- Sn diffusion in bulk Ir: GGA-PBEsol (remark: the same calculation in r2SCAN missed its lab check) activation energy for migration of the Sn–vacancy pair on Ir sites 2.80 eV